Relaxed structures from a DFT study of interstitial Fe in GaAs (F-43m)

They can include metastable forms and reference structures, such as a clean host or a free molecule. Learned potentials proposed many of the starting structures, and made any amorphous part.

A periodic cell (As128FeGa128, charge +1, net moment 3 μB), relaxed in DD-r2SCAN (8.6% exact exchange):
257
Lattice="-11.3152 11.3152 11.3152 11.3152 -11.3152 11.3152 11.3152 11.3152 -11.3152" pbc="T T T"
As 9.899 12.693 -9.9
Ga 8.465 11.299 -8.466
As 12.727 7.07 -7.072
As 9.9 9.895 -7.07
As 7.061 12.72 -7.062
Ga 11.312 5.656 -5.658
Ga 8.484 8.481 -5.654
Ga 14.14 8.486 -5.66
Ga 5.645 11.304 -5.646
Ga 11.304 11.304 -5.646
Ga 8.465 14.124 -5.641
Ga 5.645 16.963 -5.646
As 4.257 7.076 -4.258
As 7.071 4.242 -4.243
As 12.726 4.243 -4.244
As 9.899 7.07 -4.242
As 15.554 7.072 -4.245
As 7.073 9.899 -4.241
As 12.729 9.898 -4.24
As 4.24 12.732 -4.241
As 4.239 18.388 -4.24
Ga 2.86 5.642 -2.861
Ga 11.313 2.829 -2.829
Ga 16.957 2.843 -2.844
Ga 8.485 5.655 -2.828
Ga 14.135 5.661 -2.833
Ga 5.662 8.485 -2.827
Ga 11.31 8.486 -2.828
Ga 2.826 11.321 -2.827
Ga 8.484 11.312 -2.823
Ga 5.653 14.143 -2.823
Ga 2.827 16.969 -2.828
As 1.489 7.149 -1.49
As 7.072 1.415 -1.414
As 12.726 1.415 -1.413
As 4.243 4.241 -1.411
As 9.899 4.242 -1.414
As 15.549 4.244 -1.416
As 7.072 7.071 -1.413
As 12.725 7.073 -1.415
As 4.257 9.916 -1.418
As 9.899 9.9 -1.412
As 1.412 12.731 -1.413
As 7.076 12.735 -1.413
As 4.241 15.558 -1.412
As 1.414 18.384 -1.415
Ga 0.115 5.773 -0.116
Ga 11.313 0 0.003
Ga 16.96 -0.011 0.01
Ga 2.822 2.819 -0.01
Ga 8.486 2.829 0.001
Ga 14.136 2.83 0.001
Ga 19.735 2.764 -0.025
Ga 5.66 5.657 0.001
Ga 11.311 5.659 -0.001
Ga 16.953 5.675 -0.017
Ga 2.86 8.519 0.016
Ga 8.485 8.486 0.003
Ga 14.135 8.491 -0.003
Ga -0.002 11.319 0.001
Ga 5.665 11.324 0.004
Ga 11.312 11.316 0.002
Ga 2.827 14.144 0.003
Ga 0 16.97 -0.001
Ga 5.657 16.971 0.002
Ga 2.832 19.795 -0.003
Ga 0.016 22.612 -0.017
As 7.069 -1.413 1.414
As 12.726 -1.415 1.415
As 4.242 1.419 1.412
As 9.898 1.414 1.415
As 15.551 1.413 1.414
As 7.072 4.244 1.415
As 12.725 4.245 1.413
As 18.349 4.243 1.416
Fe -1.387 4.273 1.385
As 1.395 4.261 1.397
As -1.398 7.053 1.397
As 4.243 7.069 1.417
As 9.899 7.072 1.416
As 15.549 7.075 1.414
As 1.41 9.902 1.417
As 7.071 9.901 1.416
As 12.726 9.902 1.415
As -1.416 12.731 1.415
As 4.242 12.73 1.416
As 1.413 15.558 1.416
As -1.414 18.384 1.413
As 4.243 18.385 1.415
As 1.415 21.208 1.414
Ga 11.311 -2.829 2.829
Ga 2.843 -0.014 2.815
Ga 8.484 0 2.828
Ga 14.137 -0.003 2.831
Ga 5.66 2.83 2.828
Ga 11.311 2.831 2.827
Ga 16.955 2.809 2.849
Ga 2.822 5.668 2.839
Ga 8.486 5.658 2.829
Ga 14.136 5.658 2.828
Ga 0.009 8.481 2.839
Ga 5.659 8.487 2.833
Ga 11.313 8.487 2.83
Ga -2.829 11.318 2.828
Ga 2.828 11.318 2.833
Ga 8.486 11.315 2.831
Ga -0.002 14.145 2.829
Ga 5.656 14.145 2.831
Ga -2.828 16.97 2.827
Ga 2.828 16.972 2.83
Ga -0.002 19.795 2.828
Ga 0.024 2.765 2.893
Ga -2.895 5.683 2.894
As 7.071 -4.243 4.242
As 12.727 -4.244 4.242
As 4.246 -1.418 4.244
As 9.898 -1.414 4.244
As 15.555 -1.416 4.241
As 7.07 1.416 4.242
As 12.727 1.419 4.239
As 4.242 4.246 4.239
As 9.898 4.243 4.244
As 15.551 4.244 4.245
As 7.072 7.072 4.243
As 12.726 7.071 4.243
As -1.413 9.901 4.239
As 4.244 9.903 4.244
As 9.9 9.902 4.245
As -4.243 12.729 4.242
As 1.413 12.731 4.243
As 7.072 12.731 4.244
As -1.416 15.557 4.244
As 4.243 15.559 4.245
As -4.24 18.386 4.239
As 1.448 1.388 4.27
As -1.417 4.243 4.28
As -4.271 7.107 4.27
As 1.42 7.079 4.255
Ga 11.31 0.009 5.649
Ga -5.65 16.969 5.649
Ga 5.657 -5.653 5.657
Ga 8.481 -2.828 5.656
Ga 14.141 -2.83 5.653
Ga 5.657 0.003 5.655
Ga 2.843 2.843 5.672
Ga 8.484 2.83 5.658
Ga 14.137 2.827 5.661
Ga 0.016 5.675 5.677
Ga 5.658 5.662 5.658
Ga 11.313 5.656 5.658
Ga -2.816 8.502 5.673
Ga 2.837 8.496 5.669
Ga 8.488 8.485 5.656
Ga 14.142 8.483 5.655
Ga -5.656 11.316 5.655
Ga 0.003 11.317 5.657
Ga 5.659 11.318 5.657
Ga -2.829 14.143 5.658
Ga 2.826 14.147 5.656
As 7.076 -7.069 7.073
As 9.897 -4.246 7.072
As 7.07 -1.412 7.07
As 12.732 -1.399 7.058
As -1.415 1.413 7.079
As 4.246 1.414 7.076
As 9.898 1.415 7.072
As -4.246 4.244 7.079
As 1.416 4.244 7.081
As 7.069 4.244 7.071
As 12.726 4.243 7.074
As -1.415 7.075 7.081
As 4.245 7.072 7.076
As 9.899 7.07 7.071
As -4.245 9.905 7.076
As 1.413 9.904 7.076
As 7.07 9.897 7.069
As 12.728 9.898 7.07
As -7.071 12.729 7.07
As -1.415 12.728 7.071
As 4.238 12.729 7.069
Ga 8.475 -5.647 8.493
Ga 5.645 -2.819 8.477
Ga 11.298 -2.796 8.454
Ga 2.824 0.003 8.488
Ga 8.481 0.003 8.486
Ga -0.002 2.83 8.494
Ga 5.658 2.832 8.489
Ga 11.311 2.829 8.487
Ga -2.829 5.657 8.494
Ga 2.832 5.661 8.494
Ga 8.485 5.657 8.486
Ga -5.656 8.483 8.488
Ga 0.002 8.491 8.494
Ga 5.659 8.486 8.49
Ga 11.317 8.479 8.483
Ga -8.478 11.304 8.477
Ga -2.827 11.317 8.489
Ga 2.827 11.318 8.49
Ga 8.499 11.301 8.471
Ga -5.656 14.14 8.486
As 9.917 -7.054 9.92
As 7.059 -4.236 9.894
As 4.239 -1.412 9.901
As 9.897 -1.414 9.904
As 1.412 1.415 9.904
As 7.071 1.416 9.901
As -1.414 4.245 9.905
As 4.243 4.243 9.903
As 9.898 4.243 9.901
As -4.244 7.071 9.904
As 1.414 7.073 9.904
As 7.071 7.07 9.902
As -7.071 9.898 9.901
As -1.416 9.902 9.903
As 4.239 9.898 9.9
As 9.9 9.892 9.899
As -9.895 12.718 9.894
As 7.044 12.703 9.866
Ga 8.475 -2.834 11.305
Ga 5.657 0.002 11.312
Ga -2.828 2.831 11.319
Ga 2.828 2.829 11.317
Ga 8.485 2.83 11.316
Ga 0 5.659 11.319
Ga 5.657 5.656 11.318
Ga -2.83 8.487 11.317
Ga 2.827 8.486 11.319
Ga 8.486 8.479 11.316
Ga -5.657 11.316 11.312
As 7.076 -1.414 12.727
As -1.416 1.414 12.731
As 4.243 1.413 12.729
As -4.245 4.243 12.731
As 1.413 4.242 12.73
As 7.071 4.242 12.731
As -1.417 7.072 12.73
As 4.241 7.07 12.731
As 7.069 9.895 12.729
Ga 5.642 -2.813 14.13
Ga 2.826 0.002 14.142
Ga -0.001 2.829 14.143
Ga 5.656 2.828 14.144
Ga -2.83 5.658 14.143
Ga 2.827 5.655 14.145
Ga -5.657 8.485 14.142
Ga 5.653 8.481 14.146
As 4.238 -1.41 15.56
As 1.413 1.415 15.557
As -1.416 4.244 15.557
As 4.242 4.242 15.559
Ga 0.003 0.001 16.972
Ga -2.829 2.83 16.97
Ga 2.828 2.825 16.971
Ga -0.002 5.657 16.969
As -1.413 1.42 18.388
As 1.41 4.241 18.387
Ga 0.009 2.819 19.808

A periodic cell (As128FeGa128, charge +2, net moment 4 μB), relaxed in r2SCAN:
257
Lattice="-11.3358 11.3358 11.3358 11.3358 -11.3358 11.3358 11.3358 11.3358 -11.3358" pbc="T T T"
Ga 11.332 11.336 -11.316
As 12.752 9.916 -9.914
Ga 11.332 8.501 -8.498
Ga 8.498 11.333 -8.494
As 7.09 7.089 -7.086
As 12.75 7.085 -7.084
As 9.919 9.919 -7.083
As 7.084 12.754 -7.083
Ga 5.688 5.679 -5.659
Ga 11.334 5.669 -5.667
Ga 8.505 8.505 -5.665
Ga 14.166 8.502 -5.671
Ga 5.669 11.34 -5.665
As 12.748 4.25 -4.251
As 4.258 7.093 -4.254
As 9.919 7.086 -4.251
As 7.084 9.92 -4.252
As 4.251 12.754 -4.251
As 9.917 12.752 -4.254
As 7.093 4.253 -4.248
As 15.582 7.086 -4.249
As 4.251 18.417 -4.249
Ga 5.688 2.843 -2.823
Ga 11.334 2.834 -2.832
Ga 2.87 5.705 -2.796
Ga 8.508 5.672 -2.83
Ga 14.166 5.663 -2.838
Ga 5.674 8.51 -2.827
Ga 11.337 8.501 -2.838
Ga 2.837 11.343 -2.83
Ga 8.501 11.336 -2.839
Ga 5.666 14.173 -2.838
As 1.435 1.406 -1.393
As 7.09 1.416 -1.412
As 12.75 1.417 -1.416
As 18.408 1.429 -1.405
As 4.258 4.247 -1.408
As 9.919 4.251 -1.416
As 15.582 4.252 -1.415
As 1.412 7.093 -1.408
As 7.086 7.086 -1.416
As 12.749 7.079 -1.422
As 4.25 9.921 -1.416
As 9.915 9.916 -1.423
As 7.08 12.75 -1.423
As 1.415 12.754 -1.416
As 4.244 15.584 -1.422
As 1.417 18.418 -1.415
Ga 5.667 0.005 0.001
Ga 11.332 0.004 0
Ga 16.991 -0.009 0.012
Ga 2.843 2.843 0.021
Ga 8.505 2.836 0.003
Ga 14.166 2.831 0
Ga 19.837 2.832 0.02
Ga 0.007 5.679 0.021
Ga 5.674 5.675 0.008
Ga 11.337 5.663 -0.001
Ga 17.004 5.664 0
Ga 2.84 8.509 0.008
Ga 8.503 8.501 -0.001
Ga 14.178 8.485 -0.017
Ga 0.001 11.34 0.003
Ga 5.665 11.339 -0.001
Ga 2.828 14.172 -0.001
Ga 5.65 17.014 -0.017
Ga 2.828 19.839 0
As 7.084 -1.414 1.417
As 12.752 -1.413 1.415
As 18.42 -1.417 1.421
As -1.418 1.417 1.427
As 4.254 1.416 1.424
As 9.919 1.418 1.418
As 15.584 1.419 1.419
As 7.084 4.249 1.418
As 12.752 4.249 1.417
As 1.418 4.253 1.426
As 18.417 4.251 1.422
As -1.419 7.089 1.424
As 4.25 7.086 1.42
As 9.915 7.079 1.414
As 15.586 7.081 1.417
As 1.414 9.92 1.418
As 7.079 9.914 1.413
As 12.735 9.898 1.396
As 4.244 12.75 1.414
As 9.902 12.737 1.399
As -1.417 12.754 1.418
As 1.413 15.587 1.417
As 7.063 15.57 1.397
As -1.416 18.419 1.419
As 4.246 18.421 1.417
Ga 5.655 -2.823 2.825
Ga 11.332 -2.814 2.835
Ga 17.003 -2.833 2.839
Ga 2.831 0.002 2.836
Ga 8.498 0.008 2.832
Ga 14.167 0.002 2.836
Ga 0.001 2.836 2.843
Ga 5.669 2.836 2.839
Ga 11.336 2.833 2.835
Ga 17.002 2.831 2.838
Ga -2.833 5.667 2.836
Ga 2.837 5.672 2.842
Ga 8.501 5.662 2.835
Ga 14.172 5.659 2.831
Ga 0.001 8.505 2.839
Ga 5.665 8.501 2.837
Ga 11.339 8.477 2.831
Ga -2.828 11.334 2.832
Ga 2.827 11.336 2.835
Ga 8.491 11.327 2.825
Ga -0.002 14.171 2.835
Ga 5.642 14.174 2.831
Ga -2.833 17.002 2.836
Ga 2.824 17.007 2.831
As 12.771 -4.228 4.24
As 7.08 7.079 4.248
As 4.244 9.916 4.248
As 9.902 9.901 4.236
As 7.065 12.737 4.236
As 7.072 -4.24 4.263
As 4.248 -1.415 4.253
As 9.918 -1.407 4.252
As 15.59 -1.41 4.25
As 1.417 1.417 4.253
As 7.084 1.418 4.253
As 12.753 1.419 4.251
As 9.917 4.247 4.25
As 15.586 4.249 4.252
As -1.418 4.252 4.253
As 4.251 4.251 4.253
As -4.25 7.083 4.254
As 1.415 7.086 4.253
As 12.752 7.074 4.251
As -1.417 9.919 4.253
As -4.242 12.753 4.251
As 1.412 12.752 4.25
As -1.416 15.588 4.251
As 4.239 15.587 4.251
Ga 11.34 -5.574 5.674
Ga 8.501 -2.814 5.666
Ga 14.179 -2.813 5.677
Ga 0 0 5.667
Ga 5.666 0.004 5.666
Ga 11.337 0.008 5.67
Ga -2.835 2.835 5.667
Ga 2.834 2.834 5.667
Ga 8.501 2.833 5.669
Ga 14.17 2.833 5.669
Ga -0.001 5.669 5.667
Ga 5.666 5.663 5.671
Ga 11.334 5.656 5.667
Ga 17.003 5.665 5.665
Ga -2.832 8.501 5.666
Ga 2.828 8.501 5.671
Ga 8.497 8.477 5.672
Ga 14.17 8.482 5.663
Ga 11.329 11.248 5.663
Ga -5.65 11.336 5.666
Ga -0.002 11.336 5.669
Ga 5.642 11.332 5.672
Ga -2.827 14.172 5.67
Ga 2.821 14.169 5.667
Ga 8.413 14.165 5.663
Ga 5.647 17.005 5.663
As 7.072 -7.072 7.098
As 12.755 -7.081 7.089
As 9.906 -4.228 7.105
As 1.416 -1.418 7.083
As 7.081 -1.413 7.086
As 12.754 -1.408 7.088
As 4.25 1.417 7.083
As 9.918 1.419 7.086
As 7.083 4.249 7.085
As 12.751 4.247 7.085
As -4.253 4.251 7.083
As 1.415 4.25 7.082
As -1.418 7.085 7.083
As 4.244 7.079 7.083
As 9.917 7.074 7.086
As -4.248 9.916 7.086
As 1.413 9.918 7.085
As 7.063 9.898 7.069
As -7.063 12.742 7.105
As 9.902 12.737 7.142
As -1.416 12.753 7.086
As 4.239 12.752 7.086
Ga 8.498 -5.659 8.512
Ga 5.668 -2.834 8.498
Ga 11.343 -2.813 8.513
Ga 2.837 -0.004 8.493
Ga 8.503 0.002 8.501
Ga -0.002 2.833 8.491
Ga 5.667 2.831 8.499
Ga 11.335 2.833 8.503
Ga -2.839 5.672 8.493
Ga 2.828 5.663 8.5
Ga 8.497 5.659 8.506
Ga 14.164 5.666 8.498
Ga -5.669 8.503 8.498
Ga -0.004 8.502 8.499
Ga 5.65 8.485 8.512
Ga 11.329 8.482 8.504
Ga -8.494 11.333 8.512
Ga -2.833 11.338 8.501
Ga 2.824 11.332 8.506
Ga 5.647 14.164 8.504
Ga 11.34 -8.496 8.596
Ga 8.413 11.248 8.573
As 9.906 -7.065 9.942
As 7.081 -4.247 9.923
As 4.251 -1.418 9.915
As 9.916 -1.41 9.924
As 1.417 1.416 9.908
As 7.086 1.419 9.917
As 9.918 4.249 9.92
As -1.419 4.252 9.908
As 4.251 4.252 9.916
As -4.253 7.086 9.915
As 1.417 7.087 9.916
As 7.083 7.081 9.92
As -7.083 9.916 9.923
As -1.416 9.921 9.917
As 4.246 9.918 9.92
As 9.93 9.908 9.931
Ga 8.506 -2.833 11.337
Ga 0.003 -0.004 11.311
Ga 5.678 -0.009 11.325
Ga -2.839 2.838 11.311
Ga 2.834 2.829 11.317
Ga 8.504 2.831 11.336
Ga -0.006 5.669 11.317
Ga 5.666 5.664 11.338
Ga 11.331 5.665 11.336
Ga -2.844 8.513 11.325
Ga 2.829 8.501 11.338
Ga 8.491 8.49 11.348
As 4.261 1.429 12.742
As 1.429 4.264 12.741
As -1.406 7.096 12.742
As 7.087 -1.417 12.753
As 7.088 4.251 12.75
As 4.253 7.088 12.75
Ga 2.904 -0.088 14.083
Ga -0.007 2.829 14.082
Ga -2.923 5.739 14.083
Ga 5.678 -2.845 14.161
Ga 5.686 2.832 14.171
Ga 2.842 5.677 14.168
As 4.261 -1.428 15.599
As 1.473 1.401 15.571
As -1.434 4.308 15.571
As 4.273 4.271 15.576
Fe -0.1 2.735 16.905
Ga 2.927 2.84 17.01
As 1.429 -1.429 18.434

A periodic cell (As128FeGa128, charge +1, net moment 3 μB), relaxed in r2SCAN:
257
Lattice="-11.3358 11.3358 11.3358 11.3358 -11.3358 11.3358 11.3358 11.3358 -11.3358" pbc="T T T"
As 9.916 12.714 -9.917
Ga 8.48 11.318 -8.48
As 12.751 7.083 -7.085
As 9.918 9.912 -7.083
As 7.073 12.742 -7.074
Ga 11.332 5.667 -5.668
Ga 8.499 8.496 -5.664
Ga 14.165 8.502 -5.671
Ga 5.655 11.324 -5.655
Ga 11.325 11.327 -5.658
Ga 5.657 16.994 -5.658
Ga 8.48 14.149 -5.649
As 7.083 4.249 -4.251
As 12.749 4.25 -4.252
As 4.265 7.089 -4.266
As 15.582 7.085 -4.254
As 9.917 7.082 -4.249
As 7.086 9.917 -4.248
As 4.247 12.755 -4.248
As 9.918 12.751 -4.243
As 7.082 15.588 -4.243
Ga 2.866 5.652 -2.867
Ga 11.333 2.834 -2.835
Ga 16.989 2.848 -2.848
Ga 8.5 5.665 -2.833
Ga 14.161 5.672 -2.838
Ga 5.672 8.5 -2.831
Ga 11.33 8.502 -2.834
Ga 2.83 11.341 -2.831
Ga 8.499 11.333 -2.827
Ga 5.663 14.168 -2.827
Ga 2.833 17 -2.833
As 1.494 7.163 -1.495
As 7.086 1.418 -1.417
As 12.749 1.417 -1.416
As 4.25 4.249 -1.413
As 9.917 4.25 -1.417
As 15.576 4.252 -1.419
As 7.085 7.083 -1.415
As 12.748 7.087 -1.418
As 4.265 9.934 -1.421
As 9.917 9.918 -1.414
As 1.414 12.754 -1.415
As 7.088 12.758 -1.415
As 4.248 15.586 -1.414
As 1.417 18.418 -1.418
Ga 0.116 5.785 -0.118
Ga 11.333 0.001 0.003
Ga 16.993 -0.009 0.01
Ga 2.826 2.824 -0.01
Ga 8.502 2.834 0
Ga 14.161 2.835 0.001
Ga 19.776 2.773 -0.016
Ga 5.67 5.667 0.001
Ga 11.331 5.67 -0.002
Ga 16.983 5.686 -0.017
Ga 2.866 8.535 0.017
Ga 8.5 8.501 0.003
Ga 14.161 8.507 -0.003
Ga -0.002 11.34 0.001
Ga 5.676 11.345 0.005
Ga 11.332 11.336 0.002
Ga 2.832 14.17 0.003
Ga 0.001 17.001 -0.002
Ga 5.667 17.002 0.002
Ga 2.837 19.83 -0.003
Ga 0.016 22.652 -0.017
As 7.082 -1.415 1.417
As 12.749 -1.418 1.418
As 4.249 1.422 1.414
As 9.916 1.417 1.418
As 15.579 1.415 1.417
As 18.381 4.25 1.419
Fe -1.382 4.287 1.381
As 1.394 4.271 1.398
As 7.085 4.251 1.417
As 12.748 4.253 1.415
As -1.399 7.063 1.398
As 4.25 7.081 1.42
As 9.917 7.085 1.419
As 15.576 7.088 1.416
As 1.412 9.92 1.42
As 7.083 9.919 1.419
As 12.749 9.92 1.418
As -1.418 12.754 1.417
As 4.249 12.753 1.419
As 1.416 15.587 1.419
As -1.416 18.417 1.415
As 4.251 18.418 1.418
As 1.418 21.246 1.417
Ga 11.332 -2.834 2.835
Ga 2.847 -0.013 2.82
Ga 8.499 0 2.833
Ga 14.162 -0.003 2.836
Ga 5.669 2.836 2.833
Ga 11.331 2.837 2.832
Ga 2.826 5.679 2.844
Ga 8.502 5.668 2.835
Ga 14.161 5.668 2.833
Ga 0.009 8.495 2.844
Ga 5.669 8.503 2.838
Ga 11.333 8.503 2.835
Ga -2.834 11.339 2.833
Ga 2.833 11.338 2.838
Ga 8.501 11.336 2.836
Ga -0.002 14.171 2.835
Ga 5.666 14.171 2.836
Ga -2.833 17.001 2.832
Ga 2.833 17.003 2.835
Ga -0.002 19.831 2.833
Ga 0.015 2.773 2.896
Ga 16.985 2.813 2.855
Ga -2.896 5.684 2.896
As 7.084 -4.251 4.25
As 15.583 -1.419 4.249
As 7.083 1.418 4.25
As 12.75 1.422 4.246
As 4.249 4.254 4.246
As -1.415 9.918 4.246
As -4.251 12.752 4.25
As -4.247 18.42 4.246
As 12.75 -4.252 4.25
As 4.253 -1.42 4.252
As 9.916 -1.417 4.251
As 1.448 1.395 4.274
As -1.42 4.249 4.291
As 9.916 4.25 4.252
As 15.579 4.252 4.253
As -4.275 7.117 4.274
As 1.422 7.092 4.264
As 7.085 7.085 4.251
As 12.749 7.084 4.251
As 4.252 9.921 4.253
As 9.918 9.921 4.254
As 1.416 12.755 4.251
As 7.085 12.754 4.252
As -1.419 15.586 4.251
As 4.251 15.588 4.253
Ga 5.667 -5.663 5.667
Ga 8.497 -2.833 5.666
Ga 14.166 -2.836 5.663
Ga 5.667 0.003 5.665
Ga 11.331 0.009 5.659
Ga 2.847 2.848 5.682
Ga 8.499 2.835 5.668
Ga 14.162 2.833 5.672
Ga 0.016 5.686 5.688
Ga 5.668 5.672 5.668
Ga 11.333 5.666 5.668
Ga -2.821 8.516 5.681
Ga 2.843 8.512 5.68
Ga 8.503 8.501 5.667
Ga 14.168 8.499 5.665
Ga -5.666 11.336 5.665
Ga 0.003 11.337 5.667
Ga 5.669 11.339 5.668
Ga -2.834 14.168 5.668
Ga 2.831 14.173 5.667
Ga -5.66 17 5.659
As 7.089 -7.082 7.086
As 9.915 -4.254 7.085
As 1.416 -1.418 7.087
As 7.082 -1.415 7.083
As 12.756 -1.402 7.07
As 4.252 1.417 7.088
As 9.916 1.417 7.085
As 1.418 4.252 7.094
As 7.081 4.252 7.083
As 12.749 4.25 7.087
As -7.088 7.085 7.087
As -1.417 7.088 7.094
As 4.253 7.085 7.089
As 9.917 7.083 7.084
As -4.253 9.922 7.088
As 1.416 9.922 7.089
As 7.083 9.916 7.083
As 12.752 9.915 7.082
As -7.084 12.752 7.083
As -1.418 12.751 7.083
As 4.247 12.753 7.082
Ga 8.49 -5.657 8.509
Ga 5.655 -2.824 8.492
Ga 11.318 -2.801 8.469
Ga 2.829 0.004 8.503
Ga 8.497 0.002 8.501
Ga -0.002 2.835 8.51
Ga 5.668 2.837 8.504
Ga 11.332 2.834 8.503
Ga -2.834 5.668 8.51
Ga 2.837 5.672 8.51
Ga 8.5 5.667 8.501
Ga -5.666 8.499 8.503
Ga 0.002 8.506 8.51
Ga 5.67 8.502 8.506
Ga 11.338 8.495 8.498
Ga -8.493 11.324 8.492
Ga -2.833 11.337 8.504
Ga 2.832 11.339 8.506
Ga 8.515 11.323 8.488
Ga -5.667 14.166 8.501
As 9.937 -7.065 9.94
As 7.071 -4.244 9.912
As 4.246 -1.414 9.919
As 9.915 -1.416 9.923
As 1.415 1.417 9.922
As 7.084 1.419 9.919
As -1.416 4.253 9.923
As 4.251 4.25 9.922
As 9.916 4.251 9.919
As -4.252 7.084 9.922
As 1.417 7.087 9.923
As 7.084 7.083 9.92
As -7.083 9.915 9.919
As -1.419 9.92 9.922
As 4.248 9.918 9.919
As 9.918 9.91 9.917
As -9.913 12.74 9.912
As 7.061 12.731 9.888
Ga 8.491 -2.841 11.326
Ga 5.667 0.001 11.332
Ga -2.833 2.837 11.34
Ga 2.833 2.834 11.337
Ga 8.5 2.835 11.336
Ga 0.001 5.67 11.339
Ga 5.667 5.667 11.338
Ga -2.836 8.503 11.337
Ga 2.833 8.502 11.34
Ga 8.501 8.495 11.337
Ga -5.668 11.337 11.332
As 7.089 -1.418 12.75
As -1.419 1.417 12.755
As 4.251 1.415 12.752
As 1.416 4.25 12.754
As 7.084 4.25 12.754
As -4.252 4.25 12.755
As -1.419 7.085 12.754
As 4.248 7.083 12.754
As 7.082 9.912 12.753
Ga 5.653 -2.82 14.156
Ga 2.831 0.001 14.168
Ga -0.001 2.834 14.169
Ga 5.666 2.833 14.169
Ga -2.836 5.668 14.169
Ga 2.832 5.665 14.171
Ga -5.668 8.501 14.168
Ga 5.664 8.496 14.172
As 4.247 -1.414 15.588
As 1.416 1.418 15.585
As 4.25 4.249 15.587
As -1.418 4.251 15.586
Ga 0.003 0.001 17.003
Ga -2.834 2.836 17.001
Ga 2.834 2.83 17.002
Ga -0.002 5.667 17
As -1.415 1.423 18.422
As 1.412 4.249 18.42
Ga 0.01 2.824 19.845
